Simulation summary

formula  space group  functional  result  experiment
NbO-type MoN  -  DFT-r2SCAN  density 7.98 g/cm^3; cohesive energy 5.65 eV per atom; density of states at the Fermi level 0.38 per eV per atom  MoN (hexagonal): density 9.2 g/cm³ (298 K)
Rb3Pd9Ge4Si2  Imma, No. 74  DFT-r2SCAN  shear modulus 37 GPa; Young modulus 99 GPa  -